Relaxed structures from a DFT study of an ordered monolayer of the alcohol C18H38O (R-OH → RO* + H*, R = octadecyl, H* on a surface anion) on bare α-Al2O3(1-102)

They can include metastable forms, forms that only their symmetry keeps from distorting, and reference structures, such as a clean host or a free molecule. Many lattices were held, and may come from another functional. Learned potentials proposed many of the starting structures, and made any amorphous part.

A slab (12 Al, 18 C, 38 H and 19 O atoms), relaxed in rev-vdW-DF2 with the first 10 atoms held:
87
Lattice="4.1846 -2.2544 0 2.4292 4.5089 0 0 0 54" pbc="T T F"
O 1.942 0.214 1
O 2.412 2.869 1
Al 1.066 1.7 1.405
Al 4.136 2.955 1.405
O 3.613 -1.349 1.92
O 4.373 1.151 1.92
Al 2.884 0.315 2.686
Al 6.163 1.457 2.686
O 1.775 1.754 3.135
O 3.791 3.577 3.135
O 3.475 -0.103 4.427
O 5.489 1.718 4.43
Al 5.287 -0.2 4.821
Al 4.41 3.178 4.816
O 1.232 0.344 5.536
O 2.912 2.346 5.545
Al 3.034 0.64 6.246
Al 2.172 4.016 6.263
O 2.842 -1.282 6.606
O 4.847 0.54 6.627
O 2.326 0.891 7.961
O 2.761 3.623 7.961
Al 2.13 -1.029 8.3
Al 5.456 0.144 8.377
O 4.68 1.797 9.066
O 3.935 -0.7 9.155
Al 3.129 1.001 9.669
Al 6.449 2.037 9.949
O 2.183 2.444 10.085
O 1.72 -0.209 10.213
H 2.144 -0.899 10.857
H 4.111 1.069 11.517
O 5.611 2.557 11.495
C 4.845 1.612 12.202
H 5.47 0.779 12.573
H 3.513 3.137 12.941
H 2.27 0.988 13.091
C 4.024 2.232 13.32
C 3 1.246 13.884
H 3.505 0.296 14.146
H 4.713 2.574 14.115
H 0.477 0.579 14.821
H 1.775 2.747 14.855
C 2.253 1.779 15.106
C 1.194 0.813 15.634
H 1.673 -0.151 15.896
H 2.978 2.008 15.912
H 4.132 0.053 16.583
H 5.279 2.385 16.59
C 4.62 -0.905 16.847
C 3.573 -1.875 17.392
H 1.157 1.596 17.651
H 2.305 3.931 17.661
H 2.328 -0.375 18.334
H 3.473 1.96 18.356
C 2.816 -1.331 18.604
C 4.199 2.21 19.155
H 3.54 -1.08 19.405
H 4.687 1.253 19.424
H 1.672 1.542 20.125
H 2.96 3.714 20.099
C 3.447 2.757 20.368
C 2.401 1.791 20.923
H 2.888 0.833 21.19
H 4.174 3.007 21.167
H 4.06 -1.124 21.9
H 5.352 1.042 21.872
C 1.654 2.339 22.138
C 4.792 -0.88 22.695
H 2.383 2.587 22.935
H 1.094 0.414 22.956
H 3.569 0.625 23.659
H 4.694 2.978 23.67
C 4.051 -0.338 23.917
C 3.002 -1.304 24.465
H 4.784 -0.102 24.714
H 5.915 2.239 24.707
H 2.913 2.539 25.441
H 1.781 0.183 25.463
C 2.269 -0.782 25.701
C 3.653 2.748 26.237
H 3.005 -0.558 26.498
H 4.139 1.78 26.456
H 2.432 4.219 27.292
C 2.936 3.257 27.487
H 2.173 2.543 27.837
H 3.649 3.418 28.312

A slab (12 Al, 18 C, 38 H and 19 O atoms), relaxed in rev-vdW-DF2 with the first 10 atoms held:
87
Lattice="4.1846 -2.2544 0 2.4292 4.5089 0 0 0 54" pbc="T T F"
O 1.942 0.214 1
O 2.412 2.869 1
Al 1.066 1.7 1.405
Al 4.136 2.955 1.405
O 3.613 -1.349 1.92
O 4.373 1.151 1.92
Al 2.884 0.315 2.686
Al 6.163 1.457 2.686
O 1.775 1.754 3.135
O 3.791 3.577 3.135
O 3.475 -0.102 4.428
O 5.489 1.718 4.428
Al 5.287 -0.199 4.821
Al 4.41 3.177 4.815
O 1.232 0.345 5.537
O 2.911 2.346 5.543
Al 3.034 0.64 6.246
Al 2.173 4.016 6.264
O 2.838 -1.285 6.604
O 4.846 0.547 6.629
O 2.33 0.895 7.96
O 2.762 3.612 7.961
Al 2.135 -1.03 8.299
Al 5.46 0.14 8.375
O 3.937 -0.698 9.107
O 4.693 1.802 9.114
Al 3.131 0.991 9.669
Al 6.45 2.033 9.96
O 2.184 2.433 10.101
O 1.718 -0.23 10.189
H 2.106 -0.949 10.814
H 3.94 0.221 11.543
O 5.757 2.707 11.504
C 3.872 -0.705 12.204
H 0.747 1.381 12.476
H 1.956 -0.42 13.122
H 3.117 1.803 13.134
C 3.022 -0.338 13.411
C 3.307 1.066 13.94
H 3.179 -1.094 14.203
H 4.381 1.167 14.188
H 1.384 1.29 14.904
H 2.485 3.559 14.865
C 2.454 1.417 15.158
C 2.682 2.835 15.68
H 3.749 2.964 15.946
H 2.653 0.691 15.972
H 3.611 -1.44 16.63
H 4.929 0.8 16.619
C 1.811 3.175 16.888
C 6.225 2.329 17.434
H 0.677 0.194 17.709
H 1.999 2.437 17.694
H 2.964 0.3 18.391
H 4.281 2.542 18.362
C 5.347 2.66 18.639
C 3.146 -0.444 19.193
H 5.53 1.916 19.441
H 4.212 -0.326 19.47
H 1.202 -0.234 20.121
H 2.307 2.034 20.147
C 2.267 -0.114 20.398
C 2.495 1.292 20.949
H 2.451 -0.856 21.2
H 3.561 1.412 21.222
H 4.738 -0.75 21.886
H 5.848 1.515 21.911
C 1.621 1.621 22.158
C 1.855 3.025 22.71
H 1.807 0.876 22.957
H 2.924 3.143 22.975
H 2.769 -1.261 23.667
H 4.107 0.975 23.664
C 5.175 1.1 23.926
C 5.406 2.51 24.467
H 4.048 -1.872 24.715
H 5.374 0.363 24.729
H 2.148 0.479 25.423
H 3.487 2.721 25.451
C 4.56 2.845 25.695
C 2.371 -0.25 26.225
H 3.445 -0.125 26.453
H 4.771 2.111 26.499
H 0.462 -0.027 27.259
C 1.54 0.077 27.464
H 1.718 1.108 27.812
H 1.786 -0.605 28.295

A slab (12 Al, 18 C, 38 H and 19 O atoms), relaxed in rev-vdW-DF2 with the first 10 atoms held:
87
Lattice="4.1846 -2.2544 0 2.4292 4.5089 0 0 0 54" pbc="T T F"
O 1.942 0.214 1
O 2.412 2.869 1
Al 1.066 1.7 1.405
Al 4.136 2.955 1.405
O 3.613 -1.349 1.92
O 4.373 1.151 1.92
Al 2.884 0.315 2.686
Al 6.163 1.457 2.686
O 1.775 1.754 3.135
O 3.791 3.577 3.135
O 3.472 -0.104 4.429
O 5.489 1.721 4.427
Al 5.285 -0.203 4.815
Al 4.411 3.181 4.821
O 1.229 0.344 5.544
O 2.91 2.349 5.535
Al 2.166 4.015 6.243
Al 3.031 0.646 6.261
O 2.841 -1.288 6.625
O 4.851 0.543 6.608
O 2.376 0.92 7.959
O 2.767 3.564 7.955
Al 1.266 2.34 8.304
Al 2.177 -0.991 8.374
O 3.974 -0.738 9.069
O 4.734 1.784 9.149
Al 2.414 4.287 9.652
Al 3.208 0.89 9.955
O 1.702 -0.195 10.091
O 2.172 2.461 10.209
H 1.326 2.445 10.85
O 4.167 0.478 11.461
H 3.103 -1.326 11.656
C 3.723 -0.619 12.264
H 4.604 -1.177 12.629
H 2.315 0.752 13.093
H 3.611 3.049 13.12
C 2.864 -0.144 13.433
C 4.302 3.32 13.942
H 4.833 2.385 14.203
H 3.521 0.2 14.254
H 1.742 2.614 14.828
H 0.596 0.274 14.897
C 3.509 3.82 15.151
C 2.448 2.843 15.651
H 2.924 1.879 15.914
H 1.78 -0.457 15.977
H 4.094 -0.108 16.584
H 5.37 2.075 16.591
C 5.858 1.117 16.858
C 4.808 0.145 17.393
H 1.111 1.444 17.667
H 2.386 3.619 17.669
H 2.276 -0.54 18.338
H 3.549 1.641 18.32
C 4.039 0.688 18.596
C 2.994 -0.283 19.142
H 3.484 -1.236 19.419
H 4.755 0.945 19.402
H 1.739 1.218 20.07
H 2.893 3.548 20.093
C 2.229 0.265 20.347
C 3.612 3.805 20.896
H 2.947 0.522 21.15
H 4.102 2.851 21.172
H 4.118 -1.455 21.826
H 5.265 0.881 21.853
C 0.422 -0.155 22.102
C 5.989 1.133 22.653
H 1.142 0.101 22.904
H 2.294 2.431 22.923
H 3.457 0.474 23.621
H 4.75 2.636 23.598
C 5.237 1.679 23.866
C 4.192 0.71 24.416
H 4.68 -0.252 24.664
H 5.962 1.926 24.666
H 1.673 0.037 25.388
H 2.962 2.196 25.406
C 3.452 1.233 25.648
C 2.41 0.253 26.185
H 2.899 -0.713 26.408
H 4.186 1.462 26.447
H 1.184 1.724 27.231
C 1.688 0.763 27.43
H 0.924 0.049 27.779
H 2.397 0.926 28.258

A slab (36 Al, 36 C, 76 H and 56 O atoms), relaxed in rev-vdW-DF2 with the first 30 atoms held:
204
Lattice="-5.94 9.0178 0 -6.6137 -2.2544 0 0 0 54" pbc="T T F"
O -4.201 0.615 1
O -2.243 2.468 1
O -8.386 2.869 1
O -6.427 4.723 1
O -10.612 6.977 1
O -5.957 7.378 1
Al -5.548 -0.554 1.405
Al -2.478 0.701 1.405
Al -6.662 2.955 1.405
Al -3.119 3.955 1.405
Al -10.847 5.209 1.405
Al -7.303 6.209 1.405
O -7.185 -1.349 1.92
O -6.425 1.151 1.92
O -4.756 3.16 1.92
O -8.941 5.415 1.92
O -3.996 5.66 1.92
O -8.181 7.914 1.92
Al -7.914 0.315 2.686
Al -4.635 1.457 2.686
Al -8.82 3.712 2.686
Al -5.485 4.824 2.686
Al -9.669 7.078 2.686
Al -6.391 8.221 2.686
O -4.839 -0.501 3.135
O -2.823 1.323 3.135
O -9.023 1.754 3.135
O -7.008 3.577 3.135
O -11.192 5.831 3.135
O -6.594 6.263 3.135
O -7.326 -0.107 4.43
O -5.311 1.72 4.426
O -9.493 3.97 4.427
O -4.894 4.407 4.429
O -9.075 6.664 4.426
O -7.065 8.484 4.436
Al -5.516 -0.194 4.821
Al -2.207 0.935 4.823
Al -6.387 3.178 4.815
Al -3.081 4.309 4.822
Al -10.571 5.428 4.813
Al -7.263 6.56 4.819
O -3.703 0.095 5.531
O -7.885 2.347 5.541
O -2.955 2.601 5.534
O -7.135 4.855 5.538
O -5.458 6.857 5.549
O -11.319 7.108 5.535
Al -9.522 7.419 6.231
Al -6.209 8.544 6.245
Al -7.764 0.637 6.263
Al -4.445 1.763 6.258
Al -8.614 4.001 6.263
Al -5.334 5.143 6.252
O -5.951 0.54 6.622
O -1.354 0.974 6.642
O -5.533 3.228 6.612
O -3.522 5.058 6.634
O -9.692 5.479 6.586
O -7.708 7.311 6.634
O -8.445 0.93 7.946
O -3.872 1.36 7.938
O -5.566 8.119 7.934
O -4.276 -1.362 7.957
O -8.034 3.638 7.975
O -6.053 5.407 7.966
Al -6.234 3.446 8.324
Al -10.354 5.713 8.261
Al -5.339 0.193 8.392
Al -2.096 1.286 8.388
Al -9.515 2.398 8.391
Al -7.134 6.86 8.354
O -1.893 -0.461 9.121
O -6.141 1.782 9.111
O -4.449 3.834 9.142
O -10.303 4.068 9.086
O -8.631 6.068 9.136
O -6.818 -0.733 9.156
Al -9.43 7.781 9.646
Al -5.994 8.759 9.637
Al -7.725 0.982 9.739
Al -5.244 5.512 9.661
Al -4.25 2.066 10.004
Al -8.527 4.301 9.981
O -4.409 0.194 10.095
O -2.449 2.052 10.098
O -8.631 2.475 10.121
O -6.182 6.981 10.083
O -6.638 4.308 10.24
O -10.843 6.58 10.239
H -6.228 3.61 10.885
H -10.408 5.88 10.884
H -6.496 0.341 11.351
O -5.09 2.629 11.513
O -9.271 5.005 11.478
H -4.358 5.221 11.97
C -6.604 0.856 12.335
H -1.697 0.885 12.327
H -7.483 1.53 12.328
C -5.317 1.658 12.531
H -4.472 0.948 12.561
C -9.439 4.293 12.697
H -4.986 6.715 12.744
H -8.676 3.493 12.776
C -4.212 5.926 12.821
H -5.956 -0.982 13.257
C -1.509 1.289 13.342
C -6.773 -0.246 13.382
H -6.182 4.149 13.436
H -3.25 -0.932 13.513
H -2.32 2.027 13.507
H -5.356 2.16 13.514
H -9.267 4.985 13.547
H -3.707 4.246 14.071
C -4.381 5.124 14.111
H -6.778 8.419 14.164
H -6.632 0.194 14.389
C -1.599 0.175 14.387
C -5.811 4.642 14.354
C -2.977 -0.478 14.488
H -6.478 5.512 14.516
H -3.734 0.307 14.682
H -7.564 2.566 14.682
H -10.754 6.452 14.811
H -4.042 5.732 14.973
H -1.327 0.588 15.379
H -5.141 2.889 15.425
H -8.301 6.658 15.37
C -5.916 3.673 15.534
C -9.01 7.481 15.587
C -7.283 3.001 15.661
H -2.343 3.054 15.816
C -10.416 6.908 15.763
H -8.057 3.763 15.882
H -5.184 -1.281 15.965
H -5.688 7.162 16.136
H -6.545 1.148 16.497
H -5.666 4.198 16.475
H -8.676 7.923 16.546
C -7.328 1.901 16.721
H -9.828 5.033 16.666
C -8.686 1.207 16.811
C -10.515 5.875 16.883
H -3.795 1.267 16.984
H -2.853 4.213 17.05
C -5.314 7.585 17.089
H -5.999 8.422 17.332
H -7.196 5.586 17.415
H -1.364 1.57 17.592
H -7.061 2.322 17.709
C -2.121 2.339 17.847
H -10.151 6.321 17.829
H -4.706 5.691 17.931
C -3.496 1.682 17.967
H -4.25 2.459 18.207
C -5.398 6.52 18.181
H -5.281 -0.476 18.255
C -6.805 5.957 18.382
H -8.625 3.868 18.615
H -7.49 6.774 18.686
H -2.831 -0.219 18.765
H -1.82 2.738 18.835
C -3.552 0.582 19.026
H -6.151 4.033 19.114
H -5.027 6.938 19.136
C -4.943 -0.026 19.21
H -5.668 0.781 19.435
C -6.859 4.831 19.414
H -0.134 0.137 19.581
C -8.252 4.228 19.593
H -3.438 4.372 19.789
H -8.959 5.02 19.908
H -3.205 0.991 19.994
H -10.219 7.13 20.093
C -4.998 -1.076 20.32
H -7.579 2.292 20.286
H -6.49 5.205 20.388
C -6.389 -1.674 20.531
C -8.292 3.08 20.603
H -7.102 -0.862 20.773
C -9.68 2.465 20.773
H -7.507 7.504 20.882
H -4.879 2.581 20.958
H -3.778 5.502 21.105
H -4.647 -0.621 21.267
H -2.386 2.777 21.429
H -11.654 5.477 21.394
H -7.926 3.439 21.584
C -5.761 8.539 21.633
C -3.099 3.555 21.764
C -7.148 7.931 21.839
C -4.491 2.943 21.924
H -1.926 -0.285 22.099
H -8.939 5.787 22.168
H -5.209 3.687 22.308
H -4.485 2.092 22.624
H -12.023 6.73 22.584
H -2.728 3.903 22.746
H -6.461 6.052 22.657
C -7.185 6.848 22.918
C -8.574 6.239 23.106
H -9.306 7.007 23.404
H -8.576 5.455 23.879
H -6.832 7.276 23.875

A slab (36 Al, 36 C, 76 H and 56 O atoms), relaxed in rev-vdW-DF2 with the first 30 atoms held:
204
Lattice="12.5537 -6.7633 0 2.4292 4.5089 0 0 0 54" pbc="T T F"
O 10.311 -4.295 1
O 6.126 -2.041 1
O 10.781 -1.64 1
O 1.942 0.214 1
O 6.597 0.615 1
O 2.412 2.869 1
Al 9.435 -2.809 1.405
Al 12.505 -1.554 1.405
Al 5.251 -0.554 1.405
Al 8.32 0.701 1.405
Al 1.066 1.7 1.405
Al 4.136 2.955 1.405
O 11.982 -5.858 1.92
O 7.798 -3.603 1.92
O 12.742 -3.358 1.92
O 3.613 -1.349 1.92
O 8.558 -1.104 1.92
O 4.373 1.151 1.92
Al 11.253 -4.194 2.686
Al 14.532 -3.052 2.686
Al 7.069 -1.94 2.686
Al 10.348 -0.797 2.686
Al 2.884 0.315 2.686
Al 6.163 1.457 2.686
O 10.144 -2.755 3.135
O 12.16 -0.932 3.135
O 5.96 -0.501 3.135
O 7.975 1.322 3.135
O 1.775 1.754 3.135
O 3.791 3.577 3.135
O 11.843 -4.621 4.432
O 13.855 -2.79 4.434
O 7.659 -2.354 4.424
O 9.672 -0.536 4.425
O 3.477 -0.101 4.43
O 5.491 1.719 4.431
Al 13.65 -4.711 4.82
Al 9.473 -2.457 4.823
Al 12.77 -1.328 4.824
Al 5.293 -0.199 4.821
Al 8.601 0.923 4.814
Al 4.409 3.176 4.815
O 9.598 -4.169 5.53
O 11.278 -2.171 5.53
O 5.42 -1.907 5.539
O 1.232 0.342 5.534
O 2.911 2.351 5.537
O 7.099 0.097 5.551
Al 14.708 -2.735 6.243
Al 7.225 -1.616 6.246
Al 3.04 0.645 6.228
Al 11.391 -3.875 6.261
Al 10.542 -0.501 6.255
Al 6.369 1.76 6.264
O 11.199 -5.794 6.648
O 13.216 -3.97 6.631
O 7.027 -3.536 6.596
O 9.027 -1.711 6.623
O 2.854 -1.285 6.608
O 4.855 0.545 6.628
O 10.727 -3.584 7.944
O 11.113 -0.888 7.933
O 2.338 0.91 7.93
O 2.786 3.608 7.929
O 6.506 -1.36 7.964
O 6.967 1.37 7.984
Al 6.37 -3.305 8.302
Al 2.179 -1.04 8.307
Al 10.44 -5.512 8.402
Al 13.78 -4.391 8.363
Al 9.662 -2.082 8.392
Al 5.457 0.13 8.368
O 8.108 -2.927 9.137
O 3.958 -0.716 9.134
O 8.869 -0.445 9.095
O 4.689 1.775 9.073
O 12.334 -5.241 9.169
O 13.076 -2.736 9.153
Al 3.096 0.996 9.636
Al 11.425 -3.53 9.7
Al 7.327 -1.253 9.659
Al 2.403 4.246 9.653
Al 6.51 2.007 9.865
Al 10.727 -0.192 10.024
O 10.107 -4.716 10.115
O 10.553 -2.044 10.099
O 1.746 -0.212 10.136
O 6.374 0.187 10.112
O 2.205 2.47 10.093
O 5.916 -2.453 10.266
H 6.312 -3.144 10.923
H 2.492 -1.133 10.979
O 5.603 2.672 11.431
O 9.892 0.381 11.525
H 4.323 1.011 11.604
H 8.672 -1.886 12.227
C 4.796 1.794 12.248
H 3.365 3.384 12.36
H 2.158 1.203 12.518
H 11.033 -0.961 12.619
C 10.113 -0.353 12.731
H 5.48 1.235 12.903
H 7.335 0.157 12.987
C 3.74 2.576 13.011
C 8.955 -1.279 13.11
H 6.171 -2.005 13.307
H 13.67 -3.442 13.352
C 2.552 1.71 13.419
H 12.369 -5.578 13.501
H 7.87 -4.147 13.558
C 7.746 -0.565 13.72
H 9.338 -2.011 13.849
H 4.198 3.065 13.889
H 2.877 0.912 14.113
C 1.425 2.521 14.054
C 6.64 -1.52 14.185
C 12.767 -5.096 14.416
H 11.289 -3.514 14.429
H 5.086 -0.034 14.48
H 12.467 -1.167 14.627
H 8.092 0.034 14.584
H 6.438 2.208 14.637
H 7.102 -2.339 14.772
C 5.562 -0.856 15.046
H 1.798 3.038 14.959
C 11.65 -4.315 15.104
H 0.537 0.838 15.077
C 10.479 -5.199 15.523
C 4.467 -1.815 15.519
H 9.003 -3.622 15.669
H 10.219 -1.317 15.816
H 2.949 -0.295 15.774
H 6.038 -0.378 15.925
H 4.251 1.939 15.865
H 12.06 -3.801 15.996
H 4.923 -2.635 16.108
H 13.288 -1.521 16.151
C 9.391 -4.452 16.292
C 3.374 -1.139 16.35
C 10.661 -0.844 16.713
C 4.665 2.435 16.764
H 9.184 0.726 16.878
H 3.158 3.982 16.883
H 7.957 -1.468 16.989
H 1.959 1.767 16.965
H 9.834 -3.975 17.188
H 11.053 -1.678 17.33
H 3.823 -0.68 17.252
H 5.065 1.618 17.394
C 9.569 -0.113 17.49
C 3.535 3.149 17.508
C 8.409 -1.021 17.896
C 2.368 2.235 17.882
H 13.432 -2.963 18.007
H 12.19 -5.149 18.086
H 6.927 0.54 18.115
H 5.721 -1.674 18.233
H 10.007 0.353 18.395
H 3.939 3.624 18.423
H 8.804 -1.874 18.484
H 2.741 1.398 18.504
C 13.8 -3.804 18.627
C 7.33 -0.306 18.707
C 12.626 -4.707 19.003
C 6.182 -1.22 19.132
H 11.16 -3.126 19.192
H 9.911 -5.32 19.274
H 4.711 0.347 19.368
H 14.211 -3.341 19.545
H 3.505 -1.875 19.463
H 13 -5.561 19.6
H 7.788 0.152 19.604
H 6.588 -2.069 19.716
C 11.534 -3.981 19.79
C 5.107 -0.506 19.952
C 10.356 -4.873 20.184
H 8.896 -3.286 20.357
C 3.948 -1.413 20.366
H 10.081 -0.975 20.492
H 2.483 0.17 20.556
H 3.683 2.479 20.599
H 11.977 -3.537 20.702
H 10.726 -5.724 20.788
H 5.568 -0.061 20.854
C 9.274 -4.13 20.968
H 4.338 -2.254 20.973
C 2.854 -0.688 21.151
C 10.528 -0.503 21.389
H 6.639 -3.426 21.523
C 4.104 2.921 21.521
H 7.813 -1.125 21.711
H 0.183 -0.006 21.701
H 9.726 -3.67 21.868
H 10.902 -1.338 22.013
H 3.287 -0.251 22.071
H 4.472 2.068 22.122
C 9.443 0.256 22.154
C 3.005 3.655 22.288
H 2.159 2.99 22.523
C 8.275 -0.631 22.581
H 7.461 -3.774 23.044
H 7.49 -0.052 23.094
H 0.959 -0.447 23.238
H 8.61 -1.424 23.269

A slab (36 Al, 36 C, 76 H and 56 O atoms), relaxed in rev-vdW-DF2 with the first 30 atoms held:
204
Lattice="-5.94 9.0178 0 -6.6137 -2.2544 0 0 0 54" pbc="T T F"
O -4.201 0.615 1
O -2.243 2.468 1
O -8.386 2.869 1
O -6.427 4.723 1
O -10.612 6.977 1
O -5.957 7.378 1
Al -5.548 -0.554 1.405
Al -2.478 0.701 1.405
Al -6.662 2.955 1.405
Al -3.119 3.955 1.405
Al -10.847 5.209 1.405
Al -7.303 6.209 1.405
O -7.185 -1.349 1.92
O -6.425 1.151 1.92
O -4.756 3.16 1.92
O -8.941 5.415 1.92
O -3.996 5.66 1.92
O -8.181 7.914 1.92
Al -7.914 0.315 2.686
Al -4.635 1.457 2.686
Al -8.82 3.712 2.686
Al -5.485 4.824 2.686
Al -9.669 7.078 2.686
Al -6.391 8.221 2.686
O -4.839 -0.501 3.135
O -2.823 1.323 3.135
O -9.023 1.754 3.135
O -7.008 3.577 3.135
O -11.192 5.831 3.135
O -6.594 6.263 3.135
O -7.326 -0.106 4.431
O -5.312 1.719 4.425
O -9.493 3.972 4.43
O -4.893 4.408 4.429
O -9.076 6.661 4.427
O -7.066 8.485 4.433
Al -5.515 -0.196 4.821
Al -2.206 0.932 4.822
Al -6.389 3.176 4.815
Al -3.079 4.308 4.822
Al -10.572 5.43 4.817
Al -7.265 6.561 4.821
O -3.703 0.094 5.528
O -7.885 2.349 5.547
O -2.954 2.601 5.533
O -7.136 4.854 5.54
O -5.459 6.857 5.544
O -11.321 7.108 5.532
Al -5.334 5.148 6.243
Al -9.521 7.415 6.233
Al -6.209 8.544 6.243
Al -7.764 0.633 6.261
Al -4.439 1.756 6.254
Al -8.621 4.01 6.265
O -5.95 0.541 6.621
O -1.356 0.973 6.641
O -5.525 3.226 6.603
O -3.52 5.054 6.633
O -9.702 5.48 6.603
O -7.706 7.311 6.627
O -4.266 -1.343 7.938
O -8.448 0.928 7.943
O -3.87 1.366 7.941
O -5.579 8.116 7.928
O -8.022 3.635 7.982
O -6.049 5.404 7.959
Al -6.208 3.436 8.304
Al -10.369 5.738 8.305
Al -5.337 0.187 8.388
Al -2.091 1.265 8.397
Al -9.531 2.373 8.379
Al -7.125 6.881 8.354
O -1.894 -0.469 9.141
O -6.14 1.784 9.109
O -4.453 3.826 9.14
O -10.29 4.051 9.079
O -8.6 6.052 9.114
O -6.825 -0.726 9.151
Al -5.244 5.514 9.642
Al -7.724 0.976 9.723
Al -9.456 7.765 9.651
Al -5.946 8.762 9.654
Al -8.484 4.276 9.852
Al -4.248 2.056 9.998
O -4.416 0.196 10.097
O -2.449 2.054 10.103
O -8.628 2.472 10.122
O -6.173 6.973 10.087
O -6.635 4.311 10.246
O -10.805 6.545 10.166
H -6.231 3.603 10.878
H -10.055 5.632 11.074
H -6.487 0.335 11.364
O -9.253 5.019 11.428
O -5.08 2.626 11.517
H -4.281 5.15 11.937
C -6.59 0.853 12.345
H -7.467 1.53 12.334
H -1.702 0.9 12.359
C -5.3 1.654 12.533
H -4.455 0.942 12.554
H -5.033 6.646 12.597
C -9.483 4.339 12.681
C -4.223 5.907 12.749
H -8.671 3.603 12.787
H -5.953 -0.986 13.269
C -6.763 -0.241 13.4
C -1.505 1.305 13.371
H -6.165 4.134 13.389
H -2.309 2.05 13.54
H -5.328 2.152 13.519
H -9.381 5.081 13.495
H -3.253 -0.908 13.554
H -3.706 4.309 14.099
C -4.404 5.168 14.077
H -6.779 8.435 14.197
C -5.829 4.66 14.302
H -6.608 0.199 14.405
C -1.597 0.195 14.421
H -6.516 5.52 14.429
C -2.977 -0.454 14.528
H -3.732 0.332 14.719
H -7.555 2.566 14.653
H -4.108 5.828 14.917
H -10.762 6.485 14.861
H -1.32 0.61 15.411
H -5.152 2.941 15.422
H -8.301 6.684 15.418
C -5.938 3.718 15.504
C -7.298 3.031 15.625
C -9.011 7.509 15.631
H -2.345 3.076 15.814
H -8.086 3.788 15.814
C -10.418 6.937 15.812
H -5.183 -1.251 16.017
H -5.682 7.176 16.18
H -5.709 4.267 16.437
H -6.557 1.204 16.513
H -8.674 7.953 16.588
C -7.348 1.955 16.711
H -9.824 5.063 16.717
C -8.702 1.252 16.803
C -10.516 5.902 16.931
H -3.801 1.309 17.004
H -2.877 4.256 17.017
C -5.314 7.605 17.132
H -6.004 8.44 17.369
H -7.197 5.604 17.473
H -1.375 1.636 17.628
H -7.096 2.403 17.691
C -2.139 2.405 17.861
H -10.157 6.349 17.878
C -3.511 1.742 17.982
H -4.707 5.714 17.984
H -4.271 2.518 18.205
C -5.399 6.545 18.23
H -5.284 -0.419 18.286
C -6.806 5.983 18.436
H -8.631 3.899 18.692
H -7.49 6.803 18.733
H -2.84 -0.141 18.817
H -8.464 0.572 18.844
C -3.569 0.658 19.059
C -4.957 0.044 19.238
H -6.156 4.063 19.184
H -5.027 6.968 19.183
H -5.689 0.85 19.446
C -6.861 4.866 19.479
H -0.129 0.189 19.611
C -8.255 4.268 19.666
H -3.448 4.419 19.89
H -3.234 1.086 20.023
H -8.96 5.066 19.974
H -10.226 7.218 20.152
C -5.017 -0.993 20.359
H -7.586 2.337 20.376
H -6.489 5.248 20.449
C -6.404 -1.604 20.558
C -8.295 3.131 20.688
H -7.13 -0.796 20.776
C -9.685 2.522 20.87
H -7.508 7.563 20.922
H -4.888 2.644 21.079
H -3.779 5.565 21.195
H -4.684 -0.523 21.305
H -2.394 2.84 21.547
H -11.663 5.569 21.461
H -7.925 3.499 21.664
C -5.781 8.627 21.677
C -3.105 3.623 21.874
C -7.164 8.008 21.876
C -4.499 3.016 22.041
H -1.954 -0.212 22.117
H -8.934 5.846 22.221
H -5.215 3.766 22.416
H -12.06 6.837 22.625
H -6.467 6.149 22.73
H -4.495 2.173 22.75
H -2.734 3.981 22.852
C -7.201 6.941 22.972
C -8.586 6.319 23.154
H -9.33 7.085 23.429
H -8.588 5.55 23.942
H -6.863 7.387 23.925
